Crystal	Space group	Theory	Result
B2CrMn5W2	P4/mbm	r2SCAN meta-GGA	magnitude of the Cr spin magnetic moment with spin-orbit coupling 1.72 μ_B
B5MgRh6	C2/m	r2SCAN meta-GGA	ωp 3.13 eV; Fermi velocity vF (rms) 4.50 ×10⁵ m/s; product of electrical resistivity ρ and carrier mean free path λ 23.5 ×10⁻¹⁶ Ω m²; minimum plasma frequency 2.50 eV; largest intraband plasma frequency 3.72 eV; best-axis ρλ 16.7 ×10⁻¹⁶ Ω m²
ZrPS	Immm	r2SCAN meta-GGA	400–700 nm absorption cross section per volume of a sphere in water in the small-particle limit 5.7 μm²/μm³; 700–1350 nm absorption cross section per volume of a sphere in water in the small-particle limit 5.3 μm²/μm³
AuCuZn4	C2/m	r2SCAN meta-GGA	number of 3d electrons per copper atom in filled states 9.8; occupied Cu 3d band centre relative to EF -3.14 eV; number of 5d electrons per gold atom in filled states 9.8; occupied Au 5d band centre relative to EF -5.12 eV; number of 3d electrons per zinc atom in filled states 10; occupied Zn 3d band centre relative to EF -7.58 eV
Ca2MgO8RaSi2	P-3	r2SCAN meta-GGA	electron density-of-states effective mass 0.39 m₀; effective density of states in the conduction band at 300 K 6.2e+18 per cm³; CB1–CB2 separation 0.71 eV; mh 3.8 m₀; valence band DOS mass 5.7 m₀; effective density of states in the valence band at 300 K 3.4e+20 per cm³
BO2SeY	Cmc2_1	r2SCAN meta-GGA	electron density-of-states effective mass 2.2 m₀; effective density of states in the conduction band at 300 K 8.4e+19 per cm³; CB1–CB2 separation 0.00 eV; mh 0.81 m₀; valence band DOS mass 1.9 m₀; effective density of states in the valence band at 300 K 6.5e+19 per cm³
SrHI2	C2/m	r²SCAN+rVV10 shifted to the HSE06 gap	long-wavelength refractive index 1.87; optical dielectric constant 3.48; optical constant n at 589 nm 1.91; optical anisotropy Δn in the long-wavelength limit 0.044; optical birefringence at 589 nm 0.049; Abbe's number 26
Y4Rh3Au	P4/mmm	r2SCAN meta-GGA	unscreened Drude ħω_p 5.33 eV; unscreened plasma energy (minimum over polarisation directions) 5.12 eV; ħω of the lowest plasmon 11.32 eV; −ε1/ε2 at 633 nm 0.45; solar absorptivity of the opaque material 39 %; daylight transmittance of a 10 nm film 43 %
Ba3Nb4O15Zr	P4bm	r2SCAN meta-GGA	minimum Nb–O interatomic distance 1.86 angstrom; minimum Zr–O interatomic distance 2.03 angstrom; minimum Ba–O interatomic distance 2.75 angstrom
Ir2Te2BrCl	Pmm2	r²SCAN+rVV10	400–700 nm absorption cross section per volume of a sphere in water in the small-particle limit 14 μm²/μm³; 700–1350 nm absorption cross section per volume of a sphere in water in the small-particle limit 2.1 μm²/μm³
As2CoLaRh	P4/nmm	r2SCAN meta-GGA	real permittivity ε′ at 633 nm 0.08; imaginary relative permittivity (2nk) at 633 nm 16
CsNa5Te3	Cmcm	r²SCAN+rVV10	ΔE_hull 28 meV per atom; cohesive energy of the solid 2.67 eV/atom; density 3.49 g/cm³; formation energy with SOC -1.116 eV/atom
AlTh	Cmcm	r2SCAN meta-GGA	avg. Bader vol. (Th) 29.2 Å^3; avg. Bader vol. (Al) 24.9 Å^3
Al2Ir2MgMnTi2	P-4m2	r2SCAN meta-GGA	average spin moment per Mn atom including induced moments 4.26 μ_B
Tl4H4Te2O10·10H2O	P-1	r²SCAN+rVV10	avg. Bader vol. (Tl) 29.8 Å^3; avg. Bader vol. (H) 1.7 Å^3; avg. Bader vol. (Te) 8.7 Å^3; avg. Bader vol. (O) 16.4 Å^3
MgRh5Sc2Si2	P4/mbm	r2SCAN meta-GGA	electronic density of states at the Fermi level N(EF) 0.26 per eV per atom
CuNi3Si6	R-3m	r2SCAN meta-GGA	ε″ (interband, 0.5 eV) 16; ε″ (interband, 0.75 eV) 17; ε″ (interband, 1 eV) 16; ε″ (interband, 1.25 eV) 16; ε″ (interband, 1.5 eV) 20; ε″ (interband, 2 eV) 18
La2TcO6	P21/c	r2SCAN meta-GGA	cell volume per atom 15 Å³/atom
Rb2Y2PaS6	C2/m	r²SCAN+rVV10	electron density-of-states effective mass 1.9 m₀; effective density of states in the conduction band at 300 K 6.5e+19 per cm³; energy difference from the first conduction band to the next with the same spin 0.03 eV; spin splitting between the conduction band edges 0.10 eV; valence band DOS mass 11 m₀; effective density of states in the valence band at 300 K 9.1e+20 per cm³
BPRu2Sr	I4mm	r2SCAN meta-GGA	ε″ (interband, 3 eV) 10; ε″ (interband, 5 eV) 5.9
Ag2Te3Ti	C2/m	r²SCAN+rVV10	B0 43 GPa
CdCl6KNp	P-31c	r²SCAN+rVV10	electron density-of-states effective mass 20 m₀; effective density of states in the conduction band at 300 K 2.3e+21 per cm³; energy difference from the first conduction band to the next with the same spin 0.00 eV; spin splitting between the conduction band edges 0.33 eV; valence band DOS mass 16 m₀; effective density of states in the valence band at 300 K 1.6e+21 per cm³
BaSr2Cd4	Immm	r2SCAN meta-GGA	real permittivity ε′ at 633 nm -9.1; imaginary relative permittivity (2nk) at 633 nm 7.9
AuGaTe2	P1	r²SCAN+rVV10	minimum Au–Ga interatomic distance 2.51 angstrom; minimum Ga–Te interatomic distance 2.58 angstrom